Simulation summary

CdP2 (space group I4122), T/K = 600 by r²SCAN -> wavenumber below which vibrational modes carry 50% of the heat current 36 cm^-1, wavenumber below which vibrational modes carry 90% of the heat current 113 cm^-1
YOF (space group Pbca), T/K = 600 by r²SCAN -> wavenumber below which vibrational modes carry 50% of the heat current 75 cm^-1, wavenumber below which vibrational modes carry 90% of the heat current 249 cm^-1
LiNiPO4 (space group Cmcm), at 600 K by r2SCAN+U -> wavenumber below which vibrational modes carry 50% of the heat current 101 cm^-1, wavenumber below which vibrational modes carry 90% of the heat current 263 cm^-1
LaZnAl11O19 (space group P63mc), T/K = 600 by r²SCAN -> wavenumber below which vibrational modes carry 50% of the heat current 121 cm^-1, wavenumber below which vibrational modes carry 90% of the heat current 345 cm^-1